Q: What does r2SCAN + transition-state theory with r2SCAN vibrations give for the Ca adatom on Si-terminated R-3m CaSi2(0001) (ideal cut, lowest-energy termination) (remark: this method missed its lab check on pure metals' adatoms; this ideal face wouldn't be stable in equilibrium)?
A: The log10 of the defect's own diffusion coefficient in cm²/s at 300 °C is -6.1.

Task: estimate the RPBE + transition-state theory with r2SCAN vibrations result for a Ruᵢ center in RuSi (Pm-3m) (remark: the same calculation in r2SCAN missed its lab check on diffusion in compounds; a lower path may exist).
Answer: log10 of the defect's own diffusion coefficient in cm²/s at 300 °C -7.6

Task: estimate the RPBE + transition-state theory with r2SCAN vibrations result for the Pt vacancy on Al-terminated fluorite PtAl2(111) (ideal cut, lowest-energy termination) (remark: the same calculation in r2SCAN missed its lab check on pure metals' adatoms).
Answer: log10 of the defect's own diffusion coefficient in cm²/s at 300 °C -18.4, log10 of the surface mass-transport diffusivity δD in cm³/s at 100 °C (stoichiometric crystal) -54.2, log10 of the surface mass-transport diffusivity δD in cm³/s at 300 °C (stoichiometric crystal) -38.1 and log10 of the surface mass-transport diffusivity δD in cm³/s at 400 °C (stoichiometric crystal) -33.7

Q: What does r2SCAN + transition-state theory with r2SCAN vibrations give for an Alᵢ center in TaAl₃ (I4/mmm) (D022 structure) (remark: this method missed its lab check on diffusion in compounds)?
A: The log10 of the defect's own diffusion coefficient in cm²/s at 300 °C (along c) is -16.6.

Q: What does r2SCAN + transition-state theory with r2SCAN vibrations give for the Y adatom on Al-terminated D019 Al3Y(10-11) (ideal cut, lowest-energy termination) (remark: this method missed its lab check on pure metals' adatoms; its lowest form is Y on Al's site plus Al adatom; a lower path may exist; uses lower magnetic states in which it wasn't relaxed; this ideal face wouldn't be stable in equilibrium)?
A: The log10 of the defect's own diffusion coefficient in cm²/s at 300 °C (across [010]) is -13.7, the log10 of the surface mass-transport diffusivity δD in cm³/s at 100 °C (across [010], stoichiometric crystal) is -46.5, the log10 of the surface mass-transport diffusivity δD in cm³/s at 300 °C (across [010], stoichiometric crystal) is -33.1 and the log10 of the surface mass-transport diffusivity δD in cm³/s at 400 °C (across [010], stoichiometric crystal) is -29.4.

Task: estimate the PBEsol + transition-state theory with r2SCAN vibrations result for interstitial Al in Al2Ca (Fd-3m) (remark: the same calculation in r2SCAN missed its lab check on diffusion in compounds).
Answer: log10 of the defect's own diffusion coefficient in cm²/s at 300 °C -4.3

Task: estimate the RPBE + transition-state theory with r2SCAN vibrations result for an adsorbed silicon atom on the Rh/Si-terminated (100) facet of RhSi in the B20 structure (ideal cut, lowest-energy termination) (remark: the same calculation in r2SCAN missed its lab check on pure metals' adatoms).
Answer: log10 of the defect's own diffusion coefficient in cm²/s at 300 °C (along the slower of two perpendicular surface axes) -7.1, log10 of the surface mass-transport diffusivity δD in cm³/s at 100 °C (along the slower of two perpendicular surface axes, stoichiometric crystal) -31.1, log10 of the surface mass-transport diffusivity δD in cm³/s at 300 °C (along the slower of two perpendicular surface axes, stoichiometric crystal) -23.4 and log10 of the surface mass-transport diffusivity δD in cm³/s at 400 °C (along the slower of two perpendicular surface axes, stoichiometric crystal) -21.2

Q: What does PBEsol + transition-state theory with r2SCAN vibrations give for the Si vacancy on Ni/Si-terminated fluorite NiSi2(110) (ideal cut) (remark: the same calculation in r2SCAN missed its lab check on pure metals' adatoms; this ideal face wouldn't be stable in equilibrium)?
A: The log10 of the defect's own diffusion coefficient in cm²/s at 300 °C (along [-110]) is -10.6.

Q: What does RPBE + transition-state theory with r2SCAN vibrations give for a Cuᵢ center in AlCu₃ (Pmmn) (with the a axis shorter than b) (remark: the same calculation in r2SCAN missed its lab check on diffusion in compounds; the barrier is too low for transition-state theory)?
A: The log10 of the defect's own diffusion coefficient in cm²/s at 300 °C (along b) is -2.2.

Q: What does RPBE + transition-state theory with r2SCAN vibrations give for a Vac_Si center in YSi (Cmcm) (remark: the same calculation in r2SCAN missed its lab check on diffusion in compounds; a lower path may exist)?
A: The log10 of the defect's own diffusion coefficient in cm²/s at 300 °C (along b) is -34.1.

Q: What does RPBE + transition-state theory with r2SCAN vibrations give for a Niᵢ center in Al₃Ni₅ (Cmmm) (with the a axis shorter than b) (remark: the same calculation in r2SCAN missed its lab check on diffusion in compounds)?
A: The log10 of the defect's own diffusion coefficient in cm²/s at 300 °C (along a) is -6.8.

Task: estimate the PBEsol + transition-state theory with r2SCAN vibrations result for aluminum-on-nickel-site plus nickel monovacancy pair in Al₃Ni₂ (P-3m1) (remark: the same calculation in r2SCAN missed its lab check on diffusion in compounds; a lower path may exist).
Answer: log10 of the defect's own diffusion coefficient in cm²/s at 300 °C (along c) -24.3

Task: estimate the RPBE + transition-state theory with r2SCAN vibrations result for an Alᵢ center in ScAl₃ (Pm-3m) (remark: the same calculation in r2SCAN missed its lab check on diffusion in compounds; the barrier is too low for transition-state theory; no saddle was resolved above the path's highest minimum; the saddle point is unconfirmed).
Answer: log10 of the defect's own diffusion coefficient in cm²/s at 300 °C -4.2

Task: estimate the r2SCAN + transition-state theory with r2SCAN vibrations result for a Cuᵢ center in Al₃Cu₂ (P-3m1) (remark: this method missed its lab check on diffusion in compounds).
Answer: log10 of the defect's own diffusion coefficient in cm²/s at 300 °C (in the basal plane) -12.7

Task: estimate the r2SCAN + transition-state theory with r2SCAN vibrations result for interstitial Zr in ZrSi2 (Cmcm) (remark: this method missed its lab check on diffusion in compounds; a lower path may exist).
Answer: log10 of the defect's own diffusion coefficient in cm²/s at 300 °C (along a) -7.6

Q: What does PBEsol + transition-state theory with r2SCAN vibrations give for the Si vacancy on Si/Ti-terminated C49 TiSi2(001) (ideal cut) (remark: the same calculation in r2SCAN missed its lab check on pure metals' adatoms; this ideal face wouldn't be stable in equilibrium)?
A: The log10 of the defect's own diffusion coefficient in cm²/s at 300 °C (across [100]) is -21.1, the log10 of the surface mass-transport diffusivity δD in cm³/s at 100 °C (across [100], stoichiometric crystal) is -53.4, the log10 of the surface mass-transport diffusivity δD in cm³/s at 300 °C (across [100], stoichiometric crystal) is -37.9 and the log10 of the surface mass-transport diffusivity δD in cm³/s at 400 °C (across [100], stoichiometric crystal) is -33.6.

Task: estimate the PBEsol + transition-state theory with r2SCAN vibrations result for a Vac_Si center in Ni₃Si (Pm-3m) (remark: the same calculation in r2SCAN missed its lab check on diffusion in compounds; uses lower magnetic states in which it wasn't relaxed).
Answer: log10 of the defect's own diffusion coefficient in cm²/s at 300 °C -20.2

Task: estimate the RPBE + transition-state theory with r2SCAN vibrations result for silicon-on-palladium-site plus palladium monovacancy pair in Pd₂Si (P-62m) (remark: the same calculation in r2SCAN missed its lab check on diffusion in compounds; its lowest form is 2 × Pd vacancy plus Si interstitial; the vibrations may not be converged with the k-points; a lower path may exist; the crystal distorts easily, so it may depend on the cell; may be far off, as the crystal is nearly unstable).
Answer: log10 of the defect's own diffusion coefficient in cm²/s at 300 °C (in the basal plane) -10.5

Task: estimate the PBEsol + transition-state theory with r2SCAN vibrations result for the rhodium monovacancy on the mixed aluminum–rhodium termination of CsCl-type RhAl(211) (ideal cut) (remark: the same calculation in r2SCAN missed its lab check on pure metals' adatoms; this ideal face wouldn't be stable in equilibrium).
Answer: log10 of the defect's own diffusion coefficient in cm²/s at 300 °C (along [01-1]) -23.4

Q: What does RPBE + transition-state theory with r2SCAN vibrations give for a Vac_Si center in HfSi (Pnma) (remark: the same calculation in r2SCAN missed its lab check on diffusion in compounds)?
A: The log10 of the defect's own diffusion coefficient in cm²/s at 300 °C (along a) is -29.2.

Q: What does RPBE + transition-state theory with r2SCAN vibrations give for tungsten-on-aluminum-site plus aluminum monovacancy pair in WAl₅ (P6₃22) (remark: the same calculation in r2SCAN missed its lab check on diffusion in compounds; a lower path may exist)?
A: The log10 of the defect's own diffusion coefficient in cm²/s at 300 °C (along c) is -21.2.

Q: What does RPBE + transition-state theory with r2SCAN vibrations give for Si on Ni's site paired with one Ni vacancy in NiSi (Pnma) (remark: the same calculation in r2SCAN missed its lab check on diffusion in compounds; a lower path may exist)?
A: The log10 of the defect's own diffusion coefficient in cm²/s at 300 °C (along b) is -17.7.

Q: What does RPBE + transition-state theory with r2SCAN vibrations give for V_Hf–V_Al complex in AlHf (Cmcm) (remark: the same calculation in r2SCAN missed its lab check on diffusion in compounds; a lower path may exist)?
A: The log10 of the defect's own diffusion coefficient in cm²/s at 300 °C (along b) is -20.2.

Task: estimate the r2SCAN + transition-state theory with r2SCAN vibrations result for Au vacancy in AuAl (P21/m) (cell with β = 92°) (remark: this method missed its lab check on diffusion in compounds; a lower path may exist).
Answer: log10 of the defect's own diffusion coefficient in cm²/s at 300 °C (along b) -9.9